Simulation summary

reduced-density amorphous InGaZnO4 (ρ = 5.53 g cm⁻³), O atom (of those within 4 Å) whose 1s level changes most at an O vacancy holding one H (charge -1; with two electrons trapped on metals)
functional: HSE06 ΔSCF on r²SCAN geometries
remark: not checked against measurements; a learned potential made the glass; without the cell's charged background, about 0.2 eV higher per unit of positive charge; some sites may ionize in a larger cell; some sites aren't minima in HSE06; some sites include a lasting rearrangement of the glass; most sites are probably less stable than at charge +1
O 1s BE shift vs. the defect-free film's O mean (average of 24 sites): -0.27 eV
minimum ΔEB(O 1s) over 24 sites, referenced to the mean for O in the defect-free film: -1.30 eV
O 1s chemical shift with respect to the average O 1s binding energy in the defect-free film, highest of 24 sites: 0.94 eV
O 1s XPS binding energy shift from the oxygen average of the defect-free film, mean of the 3 sites coordinated to 2 In and 1 Ga: -0.39 eV
O 1s XPS binding-energy shift from the element's average in the defect-free film (mean over the 6 sites with a bonding environment of 1 In, 1 Ga and 1 Zn): -0.59 eV
O 1s XPS binding-energy shift from the element's average in the defect-free film (mean over the 3 sites with a bonding environment of 1 In, 1 Ga and 2 Zn): -0.16 eV

gas-phase ion-pair formation e⁻ + BH2(iPr) → BH2⁻ + iPr⁺ + e⁻
functional: ωB97M-V//ωB97X-D3(BJ)
remark: not checked against measurements; a ground state's spin is unsure
0 K thermochemical threshold energy: 11.19 eV

reaction Si2H6* → SiH3SiH2* + H* on Si-terminated tetragonal MoSi2(112) precovered with 4.0 N(CH3)2 per nm², simulation cell of 1.24 nm² in the surface plane
functional: RPBE//rev-vdW-DF2
remark: the barrier may be too high, as the path starts above the reactants' lowest state; the saddle is mainly another motion than the bond's breaking
reverse Ea relative to isolated adsorbed products: 1.80 eV
ETS relative to the gas-phase reactant: 2.24 eV

amorphous TiO2 with 4.1 OH per nm², MoCl5 adsorbed, 1.46 nm² cell
functional: transition-state theory on optB88-vdW//r²SCAN+rVV10
remark: not checked against measurements; includes a surface proton's move; one patch of a glass that a learned potential made
kB T² d ln k_des/dT for molecular desorption at 250 °C: 1.28 eV
log10 of the rate coefficient for molecular desorption in s⁻¹ at 150 °C: 3.1
log10 of the rate coefficient for molecular desorption in s⁻¹ at 250 °C: 6.0
log10 of the rate coefficient for molecular desorption in s⁻¹ at 350 °C: 8.0
log10 of the rate coefficient for molecular desorption in s⁻¹ at 450 °C: 9.4